First-principles data

MACE-MPA-0 (machine-learned potential) predicts that Ag$_6$In$_2$BiSb (P-6m2) has a lowest optical phonon at the zone centre (negative if imaginary) of -34.31 cm⁻¹.

SevenNet-0 (machine-learned potential) predicts that Hf$_2$Ni$_4$ZnAl (P-3m1) has a lowest optical phonon at the zone centre (negative if imaginary) of 68.17 cm⁻¹.

r²SCAN+D3(BJ) predicts that C$_{11}$H$_{12}$FIN$_4$O$_3$ (P1) (at a pressure of 1 GPa) has a lowest optical phonon at the zone centre (negative if imaginary) of 49.55 cm⁻¹.

SevenNet-0 (machine-learned potential) predicts that Fe$_3$Pb (P6$_3$/mmc) has a lowest optical phonon at the zone centre (negative if imaginary) of 62.19 cm⁻¹.